the gas-phase ligand exchange Nb(CH3)3Cl2 + Zn(C2H5)2 → Nb(C2H5)(CH3)2Cl2 + Zn(C2H5)(CH3) by ωB97X-D3(BJ) → bond length r(Nb–C) (reactant 1, reacting bond) 2.13 Å, Mayer bond order in reactant 1 of the Nb–C bond involved in the reaction 1.13, net charge on the Nb atom in reactant 1 by Hirshfeld partitioning 0.79 e, second reactant's reacting Zn–C bond length 1.96 Å, Mayer bond order (MBO) of the reactive Zn–C bond in the second reactant 0.97, Hirshfeld charge at the Zn center of the second reactant 0.48 e